adsorbed CH2C(O)O on Co(0001) by rev-vdW-DF2 => closest C(ads)–Co(surf) contact 2.04 Å, closest O(ads)–Co(surf) contact 2.01 Å, largest C-H bond length inside the adsorbate 1.11 Å, intra-adsorbate C–C bond length 1.46 Å, largest C-O bond length inside the adsorbate 1.35 Å